At the r2SCAN level, NiAs-type CuSn shows a reflectivity (450 nm) of 78 %, a reflectivity (550 nm) of 82 %, a reflectivity (633 nm) of 80 % and a reflectivity (650 nm) of 79 %.
According to r2SCAN, Ca4Sn2N (calcium tin nitride) (I4_1/amd, tetragonal) has a plasma frequency of 1.92 eV, an rms band velocity at the Fermi level of 2.69 ×10⁵ m/s, a resistivity–mean free path product (ρλ) of 40.1 ×10⁻¹⁶ Ω m², a lowest plasma frequency ωp of 1.78 eV, a highest plasma frequency ωp in any direction of 2.16 eV and a ρ × λ (best axis) of 32.7 ×10⁻¹⁶ Ω m².
At the r2SCAN level, MoPd9Ag2 (P4/mmm) shows a plasma frequency of 3.51 eV, an rms band velocity at the Fermi level of 2.96 ×10⁵ m/s, a resistivity–mean free path product (ρλ) of 13.8 ×10⁻¹⁶ Ω m², a lowest plasma frequency ωp of 3.22 eV, a highest plasma frequency ωp in any direction of 3.65 eV and a ρ × λ (best axis) of 13.7 ×10⁻¹⁶ Ω m².
At the HSE06 level, Sr3CaMn2FeO10 (I4mm, tetragonal) shows a maximum absolute local magnetic moment on Fe (atomic-sphere integration) of 3.43 Bohr magnetons and a maximum absolute local magnetic moment on Mn (atomic-sphere integration) of 2.64 Bohr magnetons.
According to r2SCAN with spin–orbit coupling, Ta2MnFe intermetallic (Fm-3m, cubic) has a MAE density of 3.64 MJ/m³ and a magnetic anisotropy energy (MAE) of 1.3 meV per magnetic atom.
At the r2SCAN level, Ca3Pd2P3 (calcium palladium phosphide) (Cmcm, orthorhombic) shows a real part ε1 of the complex permittivity for 633 nm light of 8.6 and an imaginary part of the dielectric function at 633 nm of 8.5.
At the r2SCAN+rVV10 level, Cs2Pb2I5Br (Amm2, orthorhombic) shows a cell volume per atom of 46.0 Å³ per atom.
According to r2SCAN, Sb2OS2 (antimony oxysulfide) (Cmc2_1, orthorhombic) has a r2SCAN band gap before spin-orbit correction of 0.75 eV.
According to r2SCAN+rVV10, Ag5PtCl12 (silver platinum chloride) (P-1, triclinic) has an asymptotic Curie temperature of 70 K.
At the r2SCAN level, Y4Ni2InSi4 (C2/m) shows a magnitude of the In quadrupole coupling constant of 163 MHz and a highest zero-field quadrupole resonance frequency of the In nuclei of 26.5 MHz.
According to r2SCAN+U, CuMn2O6 (copper manganese oxide) (P-31m, trigonal) has a cell volume per atom of 9.4 Å³ per atom.
According to r2SCAN, Ru2FeSi (ruthenium iron silicide) (P4/mmm, tetragonal) has an E_form of -0.42 eV/atom.
At the HSE06 level, SrCrCoP2 (strontium chromium cobalt phosphide) (I-4m2, tetragonal) shows a computed bandgap of 0.00 eV.
According to r2SCAN+U, MgInNpBr6 (magnesium indium neptunium bromide) (P-31c, trigonal) has an absolute value of the spin moment μS at the Np site (SOC included) of 3.65 Bohr magnetons and a total spin magnetization with SOC of 3.88 μB per formula unit.
At the HSE06 level, BaY2Mo4O16 (barium yttrium molybdenum oxide) (C2/c, monoclinic) shows a computed bandgap of 4.75 eV.
According to r2SCAN+rVV10, InAsTe3 (P21/m) has a C44 of 15.2 GPa, a C55 of 12.0 GPa, a C66 of 22.9 GPa, a C15 of 0.7 GPa, a C25 of -0.6 GPa and a C35 of 1.2 GPa.